First-principles data

With r2SCAN+rVV10, we obtain for a random alloy of Mg0.625Mn0.375Te (P63mc) a formation energy of -0.84 eV per atom.

Calculations on orthorhombic LaInO3 with r2SCAN yield a formation energy of -2.80 eV per atom.

Calculations on In2 O6 Te1 (P321, No. 150) with r2SCAN yield a formation energy of -1.58 eV per atom.

Calculations on the niobium nickel telluride NbNiTe2 (P21/c, No. 14) with r2SCAN+rVV10 yield a formation energy of -0.49 eV per atom.

Calculations on Br2 C1 Gd1 Y1 (P3m1, No. 156) with r2SCAN+rVV10 yield a formation energy of -1.51 eV per atom.

Calculations on a random alloy of Re0.75Hf0.25 (P63/mmc, No. 194) with r2SCAN (remark: The cell didn't keep the structure that is given, since the atoms of one kind of site moved 0.42 Å together, its atoms lie 0.40 Å (rms) from their sites and it was strained by 11%, so its values are those of a distorted form) yield a formation energy of -0.02 eV per atom.

With r2SCAN+U+rVV10, we obtain for the chromium fluoride CrF4 (C2/c, No. 15) a formation energy of -2.60 eV per atom. Experimentally, CrF4 (phase not stated) has a formation enthalpy of -286.5 kcal/mol (298 K).

With r2SCAN, we obtain for a random alloy of FeAl0.733Si0.267 (P4/mmm, No. 123) a formation energy of -0.21 eV per atom.

Calculations on ZrCu12 intermetallic (I4/mmm, No. 139) with r2SCAN yield a formation energy of -0.01 eV per atom.

With r2SCAN+rVV10, we obtain for C1 Cl1 Pa1 (C2/m, No. 12) a formation energy of -1.36 eV per atom.

With r2SCAN, we obtain for La14MgIn intermetallic (P4/mmm, No. 123) a formation energy of -0.10 eV per atom.

With r2SCAN+U, we obtain for the vanadium oxide VO2 (Pmma, No. 51) a formation energy of -2.46 eV per atom. In experiments on V2O4 (α, P21/c), the formation enthalpy is -341.1 kcal/mol (298 K).